Simulation summary

formula	symmetry	case	method	remark	result
GaScAlInN₄	Cm, no. 8	-	RPBE	-	calculated energy gap 1.89 eV
LiCoOSe	R3m	at 1.5 GPa	PBE+U	-	electron band mass 2.24 m₀
La₃FeAl₂O₉	P4/mmm, no. 123	-	SevenNet-l3i5 (machine-learned potential)	-	mean atomic volume 11.4 Å^3/atom
Pb₃SSe₂	Immm, no. 71	ε_biax = +2.4% in the (001) plane, all other strains zero	DFT (PBE)	without LO-TO splitting	top zone-centre optical mode 162 cm^-1